With r2SCAN, we obtain for the (110) facet of AgMg2GaS4 in I-42m, #121 a surface energy σ of 0.6 J/m^2.
With r2SCAN+rVV10, we obtain for Ag2InGaTe4 in I-4 a density ρ of 5.95 g/cm³, an E_compound − E_competing phases of 2 meV/atom and a crystal binding energy relative to isolated atoms of 3.07 eV atom⁻¹.
With r2SCAN, we obtain for UN2 in Fm-3m, #225 a rutile-phase energy relative to the reference structure of 168 meV/atom.
Calculations on Ca4AsCl5 in C2/m, #12 with r2SCAN yield a G of 14 GPa and a Young's modulus of 36 GPa.
Calculations on the (221) facet of AgInTeSe in Cc, #9 with r2SCAN+rVV10 yield a surface energy σ of 0.5 J/m^2.
With r2SCAN, we obtain for dmitryivanovite (CaAl2O4) a G of 49 GPa and a Young's modulus of 124 GPa.
With r2SCAN+rVV10, we obtain for MgGeP2 in I-42d, #122 a G of 34 GPa and a Young's modulus of 89 GPa.
With HSE06, we obtain for HfP2S6 in Fdd2 a computed direct band gap of 3.38 eV.
Calculations on ZrS2Br2 in C2/m, #12 with r2SCAN+rVV10 yield an E_f of -1.4 eV atom⁻¹.
Calculations on SrCu2O2 in I41/amd, #141 with r2SCAN yield a V/N of 15 A^3/atom.
With r2SCAN, we obtain for BaAu2SiSe4 in I222 a density ρ of 6.53 g/cm³, an E_compound − E_competing phases of 7 meV/atom and a crystal binding energy relative to isolated atoms of 3.82 eV atom⁻¹.
With the relaxation of a second structure type (r2SCAN), we obtain for RhPdP in P4/nmm a DFT bandgap difference (half-Heusler minus original structure) of 0.00 eV and a ΔV/V_initial (initial phase → half-Heusler) of 0.9 %.